| formula | system | method | remark | result |
|---|---|---|---|---|
| reaction Ru(cymene)(chd)* → Ru(cyclo[CH2CHCHCHCHCH])(cymene)* + H* on Ru(10-15) precovered with 5.9 NH per nm² | 1.69 nm² cell, chd: 1,3-cyclohexadiene, cymene: p-cymene | r2SCAN+rVV10//rev-vdW-DF2 | the same calculation in rev-vdW-DF2 missed its lab check on clean surfaces' barriers; the layer rearranges into a higher form than its reference, and a lower one may exist; the search may have missed a lower arrangement of the layer | energy of the transition state relative to the gas-phase reactant -2.59 eV; energy of the transition state less that on the clean surface, both relative to the gas 3.76 eV |
| reaction Mo(CH2CHCH2)Cp(CO)2* → Mo(CH2CHCH2)(CO)2* + (Cp)* on Mo(321) precovered with 10.8 NH per nm² | supercell area of 1.67 nm² | optB88-vdW//rev-vdW-DF2 | the same calculation in rev-vdW-DF2 missed its lab check on clean surfaces' barriers; the path may rise further; only an estimate, as no saddle converged | energy of the transition state relative to the gas-phase reactant 1.02 eV |